HSE06 with r2SCAN's spin-orbit shift run on 2D heterostructure SnS₂/In2Se3-oct finished: calculated band gap of In₂Se₃-oct = 1.50 eV, calculated band gap of SnS₂ = 2.46 eV